Simulation summary

Ni3W in P4/mmm, tetragonal by GAM → formation enthalpy 0.11 eV atom⁻¹
1T-TaS2 by LDA → formation enthalpy -1.31 eV atom⁻¹; vs experiment: TaS2 (phase not stated): formation enthalpy -84.6 kcal/mol, or -1.22 eV/atom (298 K)
SnZrS2Se2 in Cm, monoclinic by LDA (remark: doubtful: it includes the strain energy of another functional's geometry) → formation enthalpy -0.90 eV atom⁻¹
Ba3PtAu8 in R-3m by MS1 (remark: doubtful: it includes the strain energy of another functional's geometry) → formation enthalpy -0.55 eV atom⁻¹
PdNiCo4Zr4 in Pmmm, orthorhombic, (1,1) superlattice by PET-OMat-S (machine-learned potential) → formation enthalpy -0.37 eV atom⁻¹
Al3RuLa in Pm-3m, cubic by MACE-MPA-0 (machine-learned potential) → formation enthalpy -0.53 eV atom⁻¹
Cu2MoTaTi2 in P4mm, tetragonal, (1,1) superlattice by LDA (remark: doubtful: it includes the strain energy of another functional's geometry) → formation enthalpy -0.14 eV atom⁻¹
SnCoMnZr in F-43m, cubic by PBEsol (remark: doubtful: the cells may be in different spin or electronic states, so their differences needn't come from the stated change) → formation enthalpy -0.25 eV atom⁻¹
LiNbO3-type TiZnO3 in R3c, rhombohedral by HSE06 → formation enthalpy -2.54 eV atom⁻¹; vs experiment: TiZnO3 (R-3): formation enthalpy -309.1 kcal/mol (298 K)
AlCo3 in Fm-3m, cubic by PBEsol → formation enthalpy -0.21 eV atom⁻¹
Pb2RuFeNb2Li2 in P-4m2, tetragonal, (1,1) superlattice by HSE06 → formation enthalpy 0.07 eV atom⁻¹
Zr6CdIn in F4132, 2 + 2 superlattice by r2SCAN → formation enthalpy -0.21 eV atom⁻¹